Calculated properties

| Formula | System | Theory | Remark | Initial-state ΔBE(Ga 1s) vs. the Ga mean in the defect-free film [eV] | Ga 1s binding energy shift without final-state effects, relative to the same atom in the absence of the defect [eV] |
|---|---|---|---|---|---|
| amorphous InGaZnO4 of low density (5.53 g/cm³) | Ga atom (bonded to 4 O; 3.73 Å from the defect) at an O vacancy holding one H (charge +1; as H on metal; the missing O was bonded to 1 Ga and 2 Zn; nearest metals Ga at 1.7 Å, Zn at 2.0 Å, Ga at 3.0 Å, Zn at 3.1 Å and Ga at 3.7 Å) | DFT-r2SCAN | not checked against measurements; a learned potential made the glass; without the cell's charged background, about 0.2 eV higher per unit of positive charge; with the core hole its sign may differ | 0.25 | 0.03 |